Computed values

When the formation of [VO(C3H2O4)(OH)(H2O)2] from [VO(OH)3] and C3H4O4 in aqueous solution (ligand, in any protonation state: malonate) is calculated with ωB97M-V/SMD//B3LYP-D4 with 12 explicit outer waters (remark: not checked against measurements, and ωB97M-V/SMD's mean absolute error on binding constants is 1.8 log units), the log K at 25 °C is 2.1 and the ΔrG° at 25 °C is -12.2 kJ mol⁻¹.
We ran r²SCAN+rVV10 on one H2O molecule in amorphous Si2N2O network (transition state, bottleneck of one cell, ring atoms: 6 Si, 3 N and 3 O, center to nearest atom of unperturbed glass: 1.4 Å, shortest contact: 1.47 Å for H–O) (remark: a learned potential made the glass; for the intact gas, which may also react with the glass) and found that its highest harmonic vibrational wavenumber of the guest in the rigid glass is 3510 cm⁻¹, its rigid-host harmonic frequency ω of guest mode 2 (in descending order of frequency) is 2990 cm⁻¹, its ω_harm of the guest (3rd highest mode, fixed host) is 1540 cm⁻¹, its 4th highest harmonic frequency of the guest (host atoms fixed) is 1090 cm⁻¹, its 5th highest harmonic frequency of the guest (host atoms fixed) is 910 cm⁻¹ and its 6th highest harmonic frequency of the guest (host atoms fixed) is 770 cm⁻¹.
When the Cu_Li defect in ferroelectric LiTaO3 is calculated with G0W0@r²SCAN + r²SCAN relaxation energies (remark: less sure for a partly filled d or f shell; the carriers may be the host's own; a charge may not be stable; the host's gap is unsure; a doubtful quasiparticle; not converged with the cell's size; not checked against measurements), the transition level ε(+3/+4) measured from the VBM is 0.41 eV.
When the etch step (*O)(*Si)(*SiH)SiH + F2(g) → (*O)(*Si)SiHF + *SiHF (F2 breaking the Si-Si dimer bond; O inserted in one of its back bonds) on silicon (100)-(2×1) with a single hydrogen on each dimer atom (surface unit cell of 1.18 nm²) is calculated with rev-vdW-DF2//r²SCAN+rVV10 (remark: not checked against measurements), the energy of reaction, separated reactants to product is -7.94 eV and the energy change of reaction from isolated reactants to product, best site found is -8.03 eV.
We ran LAK on r²SCAN geometries on an O atom (bonded to 2 Ga and 1 Zn; 3.60 Å from the defect) at interstitial H (charge +1; as a hydroxyl; nearest metals In at 2.5 Å, Zn at 2.5 Å, Zn at 2.7 Å, Zn at 2.7 Å and In at 2.7 Å) in amorphous InGaZnO4 quenched at 270 K/ps (remark: such values missed their lab check; a learned potential made the glass; the sign means little, as η is near 1) and found that its ¹⁷O quadrupolar coupling constant C_Q is 3.91 MHz.
When aluminum and vanadium co-doped tetragonal-phase HfO2 (P42/nmc), at 6.25% and 6.25% of cation sites, respectively (zero stress, one Hf28Al2V2O64 special quasirandom structure (SQS)) is calculated with LDA (remark: not checked against measurements; the tetragonal cell is distorted, and is tetragonal only on average), the average high-frequency dielectric constant ε∞ is 5.21.
When (Zn, Si)-codoped w-Al0.75Sc0.25N with Zn on 8.33% and Si on 8.33% of cation sites (zero stress, one Al28Sc12Si4Zn4N48 special quasirandom structure (SQS)) is calculated with r²SCAN+rVV10, the mean Al charge state from Bader partitioning, positive for electron loss is 2.50 e, the mean Si charge state from Bader partitioning, positive for electron loss is 3.14 e, the mean Sc charge state from Bader partitioning, positive for electron loss is 1.89 e, the mean Zn charge state from Bader partitioning, positive for electron loss is 1.09 e and the mean N charge state from Bader partitioning, positive for electron loss is -2.28 e.
We ran rev-vdW-DF2 on Ta adatom on Al-terminated Al3Ta(110) (remark: this method missed its lab check) and found that its ΔE_form vs. Ta(s) is 2.20 eV.
We ran LAK on r²SCAN geometries on an O atom (bonded to 2 In and 2 Zn; 2.56 Å from the defect) at interstitial H (charge -1; as H on metal; nearest metals Zn at 1.7 Å, Zn at 1.8 Å, In at 2.1 Å, In at 3.1 Å and In at 3.3 Å) in a-InGaZnO (In:Ga:Zn = 2:1:1) (remark: such values missed their lab check; a learned potential made the glass; usually not the lowest form at this charge) and found that its ¹⁷O quadrupolar coupling constant C_Q is -3.19 MHz.
We ran rev-vdW-DF2 on the Ru(CO)2/Ru(0001) adsorption system (remark: this method missed its lab check) and found that its formation energy relative to Ru(s), CH4(g), H2O(g) and H2(g) is 2.80 eV.
When the (C_O–Nb_Hf) defect complex in monoclinic HfO2 [P21/c] (defect charge +2, O site with CN = 3, C1 point symmetry) is calculated with r2SCAN, the length of the defect's C-O bond is 1.415 angstrom and the total spin magnetic moment is 1 μ_B.
We ran ωB97M-V//ωB97X-D3(BJ) on the gas-phase dissociative electron attachment e⁻ + Rh(Me-amd)(C2H4)2 → Rh(C2H4)2⁻ + Me-amd (Me-amd: N,N'-dimethylacetamidinato) (remark: not checked against measurements) and found that its thermochemical threshold at 0 K is 2.25 eV.
We ran HSE06 ΔSCF on r²SCAN geometries on the Ta_Ga defect in beta-Ga2O3 [C2/m] (charge +2, on the Ga site with 6 O at 1.94 to 2.07 Å, atom: O with 2 Ga at 1.90 to 2.07 Å and 1 Ta at 1.92 Å, 1.9 Å from the defect) (remark: such values missed their lab check) and found that its O 1s BE shift referenced to the same crystallographic site in the pristine host is 1.56 eV and its O 1s XPS chemical shift vs. the mean of all oxygen sites in the defect-free crystal is 1.33 eV.
We ran r2SCAN on m-phase Hf0.25Zr0.75O2 (P21/c), uncompensated V_O site fraction 1.56% (zero stress, one Zr24Hf8O63 special quasirandom structure (SQS)) (remark: not checked against measurements) and found that its calculated bandgap (counting any defect levels) is 1.61 eV.
When the gas-phase dissociative electron attachment e⁻ + Ir(Me-amd)(C2H4) → Ir(C2H4) + Me-amd⁻ (Me-amd: N,N'-dimethylacetamidinato) is calculated with B2GP-PLYP-D3(BJ)//ωB97X-D3(BJ) (remark: not checked against measurements), the thermochemical threshold at 0 K is 2.04 eV.
When the gas-phase reaction Zr(N(CH3)2)4 + cyclo[NHSiH2NHSiH2] → Zr(NHSiH2NHSiH2N(CH3)2)(N(CH3)2)3 (second reactant: a molecular model of a silazane ring of two Si; surface modeled: silicon nitride) is calculated with ωB97X-D3(BJ) (remark: the new group bends back onto the metal, which a surface may not allow), the Hirshfeld charge on Zr in the product is 0.65 e and the product Hirshfeld net charge on the reaction-site Si is 0.40 e.
We ran PBEsol + Landauer transport on the Ta-terminated rock-salt TaN(111) / C54 TiSi2(001) junction (bottom first and top last, 7:3 matched surface cells, strain ε_max = 0.3%, close-packed directions offset by 18° from each crystal to the one above, unit cell with a shortest and c longest) (remark: the same calculation in r2SCAN missed its lab check on sharp joins of pure metals; an idealized interface) and found that its specific resistance is 2.32 fΩ m², its mean probability of reflection for electrons arriving from the underlying TaN is 83.3 %, its average reflection probability of electrons arriving from the overlying TiSi2 is 47.8 % and its Landauer–Büttiker conductance per unit area is 0.2819 ×10¹⁵ S/m².
We ran ωB97M(2)//PBE0-D3(BJ) on the gas-phase reaction Ge(SiH3)Cl3 → Ge(SiH3)Cl2 + Cl and found that its BDE at 298 K is 382.4 kJ mol⁻¹.
When gaseous HCN (name: hydrogen cyanide) is calculated with ωB97M-V//ωB97X-D3(BJ), the N(2p) character of the hole left by vertical ionisation is 52 %, the C(2p) character of the hole left by vertical ionisation is 44 %, the fraction of the vertically ionized orbital outside the occupied free-atom shells is 4 % and the root-mean-square radius of the orbital emptied on vertical ionisation is 1.0 angstrom.
We ran harmonic transition-state theory on r²SCAN+rVV10//rev-vdW-DF2 on Si2H6* dissociation to SiH3SiH2* + H* at the (111) surface of copper (remark: the same calculation in rev-vdW-DF2 missed its lab check on barriers; it probably has a faster way to split) and found that its base-10 logarithm of the per-site reverse rate constant in s⁻¹ at 300 °C and unit coverages is 10.6 and its base-10 logarithm of the reactive sticking coefficient at 300 °C is 0.0.
We ran G0W0@r²SCAN + r²SCAN relaxation energies on C on O's site in hexagonal La2O3 [P-3m1] (on the 1a site with 6 La + 6 O neighbours at a mean 2.94 Å) (remark: r2SCAN misplaces the host's 4f levels; the host's gap may be too narrow; not converged with the cell's size; not checked against measurements) and found that its transition level ε(−2/−1) measured from the VBM is 3.73 eV.
We ran PBE0-D3(BJ)//ωB97X-D3(BJ) on the gas-phase ion-pair dissociation e⁻ + HNiPr2 → NiPr2⁺ (rearranged) + H⁻ + e⁻ (parent molecule: diisopropylamine) (remark: not checked against measurements) and found that its thermochemical threshold at 0 K is 8.39 eV.
We ran r²SCAN+rVV10 on the reaction O-H* + HfCl4 → O-HfCl3* + HCl at a full inhibitor layer of bis(dimethylamino)dimethylsilane (bound by SiMe2(NMe2)2 + H* → SiC4H12N* + C2H7N; 2.0 per nm²) on amorphous TiO2 with 4.1 OH per nm² (1.46 nm² cell) (remark: not checked against measurements; from a constrained structure, not a true saddle; one patch of a glass that a learned potential made; the products lie above the transition state) and found that its apparent activation energy relative to the separated reactants is -0.65 eV and its ETS(inhibited) − ETS(uninhibited), each at its best site is 0.82 eV.
We ran optB88-vdW//r²SCAN+rVV10 on the reaction [CH3O]* + Mo(NtBu)2(NMe2)2 → NMe2* + [CH3O]Mo(NtBu)2(NMe2) (Mo(NtBu)2(NMe2)2 = bis(tert-butylimido)bis(dimethylamido)molybdenum) at a full inhibitor layer of trimethoxy(propyl)silane (bound by Si(nPr)(OMe)3 → SiC5H13O2* + CH3O*; 1.7 per nm²), less one molecule per cell, on clean TiN(100) (1.78 nm² surface unit cell) (remark: not checked against measurements; the separated products may be too high) and found that its overall energy change of reaction from isolated reactants to isolated products is 0.37 eV.
When MoCl5 adsorbed on a full inhibitor layer of HCOOH (bound by HCOOH → CHO2* + ½ H2; 7.4 per nm²) on bare W(110) (1.48 nm² cell) is calculated with r²SCAN+rVV10, the shortest distance from the molecule's Mo to an inhibitor's O is 2.13 angstrom, the precursor Mo height above the top non-hydrogen atom of the undisturbed layer is 1.8 angstrom and the Bader net charge of the adsorbate is -0.59 e.
When a Zn atom (bonded to 4 O; 3.40 Å from the defect) at interstitial H (charge -1; as H on metal; nearest metals Zn at 1.7 Å, Zn at 1.7 Å, In at 2.7 Å, In at 3.2 Å and Zn at 3.4 Å) in a-InGaZnO (In:Ga:Zn = 2:1:2) is calculated with HSE06 on r²SCAN geometries (remark: such values missed their lab check; a learned potential made the glass; usually not the lowest form at this charge), the ⁶⁷Zn quadrupole coupling C_Q (eQV_zz/h) is 25.1 MHz.
We ran scalar-relativistic r²SCAN on an isolated neutral Zr–Sn atom pair (zero of energy at infinitely separated atoms, lowest electronic state obtained) (remark: not checked against measurements) and found that its interatomic potential energy U(r) at r = 0.7 Å is 992.1 eV, its interatomic potential energy U(r) at r = 0.8 Å is 590.2 eV, its interatomic potential energy U(r) at r = 0.9 Å is 364.1 eV and its interatomic potential energy U(r) at r = 1 Å is 234.3 eV.
When CaF2 [Fm-3m] (fluorite-type structure, in shear on (111) along [11-2], other stresses relaxed) is calculated with r2SCAN (remark: on a k-mesh that may miss the band edges), the calculated bandgap under a shear strain of 0% is 8.04 eV, the calculated bandgap under a shear strain of 1.4% is 8.01 eV, the calculated bandgap under a shear strain of 3.5% is 7.95 eV, the calculated bandgap under a shear strain of 7% is 7.84 eV, the calculated bandgap under a shear strain of 10.5% is 7.69 eV and the calculated bandgap under a shear strain of 14% is 7.53 eV.
When the removal of one surface atom as InBr3(g) on initially bare bixbyite In2O3(111), after replacing 5.1 O per nm² by 2 Br each (1.78 nm² cell) is calculated with HSE06//r²SCAN+rVV10 (remark: not checked against measurements; a rebuilt layer, which a real surface needn't reach; an upper bound), the lowest removal energy found among the sites, with any ligands supplied by the surface is 0.34 eV.
We ran RPBE on r²SCAN geometries on 1/2[1-10](111) slip in Al [Fm-3m] (remark: not checked against measurements) and found that its unstable stacking fault energy γ_usf with in-plane relaxation also allowed is 154 mJ/m².
When NbRh [P4/mmm] (r2SCAN-relaxed structure) is calculated with LAK (remark: the lattice has imaginary phonons at 295 K in one or more functionals), the Fermi velocity averaged over the Fermi surface is 7.04 ×10⁵ m/s.
When the Cd_Si defect in alpha-quartz SiO2 (minimum-energy configuration at every charge state) is calculated with DD-r²SCAN (remark: not checked against measurements), the defect relaxation volume in charge state -2 at EF = E_VBM is 23.2 Å³, the relaxation volume ΔV_rel of the -2 charge state, Fermi energy at the conduction band edge is -18.2 Å³, the linear strain dependence of the formation energy under in-plane biaxial tension on (001), defect charge -2, Fermi level pinned at the valence band edge is -114 meV/%, the minimum ∂E_form/∂ε over orientations, uniaxial tension along [100] with lateral relaxation, charge state -2, Fermi level at Ev is -76 meV/% and the formation energy change per unit tensile strain under [100] uniaxial stress, highest value over orientations, q = -2, EF at the valence band maximum is 5 meV/%.